First-principles data

We ran r²SCAN+rVV10 on zinc blende GaN with Sc on 41.7% of the cation sites (stress-free, one quasi-random Ga28Sc20N48 cell) and found that its Bader charge of Ga (average) is 1.61 e, its Bader charge of Sc (average) is 1.88 e and its Bader charge of N (average) is -1.72 e. We ran HSE06 on Ru_Al in rhombohedral aluminum fluoride (remark: a further charge may be stable) and found that its most positive stable charge state is 2 e and its lowest stable charge state q is -1 e. We ran LAK on r²SCAN geometries on an In atom (bonded to 5 O; 2.67 Å from the defect) at interstitial H (charge +1; as a hydroxyl; nearest metals Zn at 2.4 Å, Zn at 2.6 Å, In at 2.7 Å, In at 2.7 Å and In at 2.8 Å) in amorphous 2:2:1 indium-gallium-zinc oxide (remark: such values missed their lab check, which had only other elements; a learned potential made the glass) and found that its ¹¹⁵In quadrupolar coupling constant C_Q is -190 MHz. We ran HSE06 on r²SCAN geometries on an O atom (bonded to 2 In and 1 Ga; 2.74 Å from the defect) at an O vacancy holding one H (charge +1; as H on metal; the missing O was bonded to 2 In and 1 Ga; nearest metals Ga at 1.7 Å, In at 2.1 Å, In at 2.8 Å, Ga at 3.1 Å and Ga at 3.2 Å) in amorphous In-Ga oxide (In:Ga = 1:1) (remark: such values missed their lab check; a learned potential made the glass) and found that its ¹⁷O quadrupole coupling C_Q (eQV_zz/h) is 5.16 MHz. We ran PBEsol on wurtzite AlN containing 16.7 at.% antimony relative to total cations (zero stress, single Al40Sb8N48 SQS, monodomain state) (remark: not checked against measurements; the gap is narrow, which makes responses unsure) and found that its elastic stiffness coefficient c11 (Voigt notation) is 293 GPa, its elastic stiffness coefficient c12 (Voigt notation) is 110 GPa, its elastic stiffness coefficient c13 (Voigt notation) is 95 GPa, its elastic stiffness coefficient c33 (Voigt notation) is 303 GPa and its elastic stiffness coefficient c44 (Voigt notation) is 83 GPa. We ran r²SCAN+rVV10 on a C atom (in a molecule with no bond to the surface; bonded to H, 2 C and Ru; one of 4 alike) of intact adsorbed tricarbonyl(1,3-cyclohexadiene)ruthenium on amorphous SiO2 with a surface OH density of 4.1 nm⁻² (coverage 0.69 × 10¹⁴ cm⁻²) (remark: one small patch, and a learned potential made the glass; the surface is metastable, as it has a lower form) and found that its length of the C–H bond is 1.09 Å, its lower end of the C–C bond-length range is 1.43 Å, its length of the longest carbon–carbon bond is 1.51 Å, its length of the C–Ru bond is 2.23 Å and its perpendicular height above the outermost heavy atom of the adsorbate-free substrate is 2.1 Å. We ran transition-state theory on r²SCAN+rVV10 on the reaction H* + H* → H2(g) (recombinative desorption) at the two atoms of one dimer (Si-H and Si-H) on otherwise clean Si (001)-2×1 surface with +1.5% in-plane lattice strain (surface supercell of 2.44 nm²) (remark: this method missed its lab check on barriers) and found that its log10[k(400 °C)/s⁻¹] is -4.6, its log10[k(600 °C)/s⁻¹] is -0.4, its log10[k(800 °C)/s⁻¹] is 2.2 and its log10[k(1000 °C)/s⁻¹] is 4.0. When CH on N-precovered Ru(0001) (3.9 N/nm²) (A = 1.02 nm²) is calculated with optB88-vdW//rev-vdW-DF2 (remark: the same calculation in rev-vdW-DF2 missed its lab check on clean surfaces; the search may have missed a lower arrangement of the layer), the formation energy relative to CH4(g) and H2(g) is 1.03 eV and the adsorption energy difference from the bare surface (positive if weaker) is 0.55 eV. We ran r²SCAN+rVV10 on GaCl3 on the bare (010) surface of orthorhombic NiSi (Pnma, b the shortest lattice parameter) (intact molecule, surface coverage 0.89 nm^-2) (remark: partly dissociated, with a bond stretched by over 18%; the thin slab distorts; the surface is metastable, as it has a lower form; at best metastable, as a reacted form is lower in r2SCAN+rVV10) and found that its shortest Ga(adsorbate)-Si(surface) bond length is 2.40 Å, its shortest Cl(adsorbate)-Ni(surface) bond length is 2.33 Å, its shortest Cl(adsorbate)-Si(surface) bond length is 2.21 Å and its maximum adsorption-induced Ga–Cl bond length change is 0.393 Å. When the ligand transfer O* + SOCl2 → O-SOCl* + Cl*, which hands Cl to a top W atom (originally bonded to 5 O) on clean m-WO3(001) (cell area 1.08 nm²) is calculated with HSE06-D3(BJ)//r²SCAN+rVV10 (remark: not checked against measurements; other bonds change too), the activation energy of the reverse reaction is 0.46 eV. When beta-Ga2O3 (space group C2/m) is calculated with HSE06 (partly with r²SCAN force constants), the frequency of the highest phonon mode is 24.1 THz and the orientation-averaged P-wave velocity V_P is 7.16 km/s. We ran r²SCAN+rVV10//rev-vdW-DF2 on the reaction Sc(N(CH3)2)2* + H* → Sc(N(CH3)2)* + HN(CH3)2* on Al/Sc-terminated Al3Sc(111) (remark: this method puts whole depositions too far uphill) and found that its reaction energy for separately adsorbed reactants and products is 0.72 eV. When an unsupported 8-cation-layer HfO2 (100) slab cleaved from the tetragonal P42/nmc phase (indices w.r.t. 3.6×3.6×5.2 Å cell, O swapped for 2 Cl on both sides, 1× per side per 37 Å²) is calculated with r²SCAN+rVV10 (remark: not checked against measurements; it may have no barrier to the lower form; only metastable), the γ_surf (mean of both faces, relative to the crystal and free HCl and H2O at 0 K) is 0.73 J/m², the energy with respect to the bulk monoclinic (P21/c) phase and isolated HCl and H2O molecules at 0 K is 338.4 meV per cation, the E − E_min (E_min: lowest energy found for this film) is 27 meV per cation and the unsigned vacuum potential jump ΔV_vac between opposite faces is 0.00 eV. We ran HSE06 on free-standing 1T-ZrSe2 monolayer with H at the Se site (remark: a shallow level, mostly set by the cell's size; depends on the cell's size; such values missed their lab check) and found that its ε(0/1+) − E_v is 1.02 eV, its E_c − ε(0/1+) is 0.19 eV and its vacuum-referenced (+1/0) charge transition level is -5.16 eV. We ran HSE06 on an O atom (bonded to 3 Si at 1.76 to 1.88 Å; 2.6 Å from the defect's centre; 1.6 Å into the Si from the interface) at interstitial H (charge +1; 0.5 Å into the amorphous SiO2 from the interface) in a stack of SiO2 on Si(001) (model 3) (remark: one small model of the interface; includes a wider rearrangement of the stack) and found that its q_IAO(O) in the ground state is -0.79 e. We ran r²SCAN+rVV10 on a polar o-phase (Pca21) Hf0.5Zr0.5O2 (011) film with 8 layers of metal ions and vacuum on both sides (P ∥ c, alternating Hf/Zr planes, 1 × (NH2⁻ on the P+ face, H⁺ on the P− face) adsorbed per 37 Å²) (remark: not checked against measurements) and found that its σ_surf along the 5.25 Å cell vector (tension-positive convention) is -0.14 N/m, its surface stress perpendicular to the 5.25 Å cell edge (tensile positive) is 3.77 N/m and its magnitude of the surface shear stress along the 5.25 Å cell edge is 0.03 N/m.